Simulation summary

Cu2B2Se3S [C2] | r2SCANh | cell volume per atom 16.1 A^3/atom
CuSrF4 [I4/mcm, no. 140], temperature: 300, mass of: Cu, mass: 16.0 | Boltzmann equation in the hybrid HSE06, with Cu's mass set to 16 | mean relative phonon linewidth at 300 K (BTE, HSE06, one element's mass changed) 3.09 % | κC/(κP + κC) at T = 300 K (phonon BTE, HSE06, mass substitution on one element) 8.25 % | Γ_4ph/Γ_total of heat-carrying modes (300 K, BTE, HSE06, modified mass for one element) 14.4 % | κL-weighted median phonon MFP at 300 K (HSE06 BTE, one element's atomic mass modified) 17.3 nm